Calculated properties

At the PET-OMat-S+D3(BJ) (machine-learned potential) level, magnesium silicon nitride (R3m) (biaxial ε∥ = -1.5%, (0001) plane) shows a volume per atom of 10.5 Å³ per atom.
According to PBE, InCuAgPd (P3m1) has a volume per atom of 17.1 Å³ per atom.
At the SevenNet-l3i5 (machine-learned potential) level, CTi3O8 (P3m1) shows a volume per atom of 20.2 Å³ per atom.
At the r²SCAN level, GaNaTe2 (I-42d) shows a volume per atom of 33.8 Å³ per atom.